Simulation summary

HSE06 on r2SCAN geometries gives a Ga atom (neighbours O at 1.79, 1.85 and 1.90 Å; nearest metal Ga at 3.00 Å; 1.89 Å from the defect) with the most spin in its sphere at an O vacancy (charge +1; the missing O was bonded to 1 In, 1 Ga and 2 Zn; nearest metals Ga at 1.9 Å, Zn at 2.2 Å, Zn at 2.3 Å, In at 2.4 Å and Zn at 3.3 Å) in amorphous InGaZnO4 (remark: not checked against measurements; a learned potential made the glass; it may ionize in a larger cell; this method's Ga and In couplings were 30 to 70% too small in two measured radicals; the isotropic part lacks core polarization; this form is never the stable one in HSE06) an isotropic ⁶⁹Ga hyperfine coupling of 1665 MHz, a principal ⁶⁹Ga hyperfine value (smallest in size) of 1596 MHz, a principal ⁶⁹Ga hyperfine value (middle in size) of 1599 MHz and a principal ⁶⁹Ga hyperfine value (largest in size) of 1801 MHz.
HSE06 on r2SCAN geometries gives a Ga atom (neighbours O at 1.89, 1.92 and 2.01 Å; nearest metal Ga at 2.89 Å; 1.85 Å from the defect) with the most spin in its sphere at an O vacancy (charge +1; the missing O was bonded to 2 Ga; nearest metals Ga at 1.9 Å, Ga at 2.9 Å, Ga at 3.1 Å, Ga at 3.4 Å and Ga at 3.5 Å) in amorphous Ga2O3 (a-Ga2O3) (remark: not checked against measurements; a learned potential made the glass; this method's Ga and In couplings were 30 to 70% too small in two measured radicals; the isotropic part lacks core polarization; this form is never the stable one in HSE06) an isotropic ⁶⁹Ga hyperfine coupling of 4869 MHz, a principal ⁶⁹Ga hyperfine value (smallest in size) of 4784 MHz, a principal ⁶⁹Ga hyperfine value (middle in size) of 4788 MHz and a principal ⁶⁹Ga hyperfine value (largest in size) of 5034 MHz.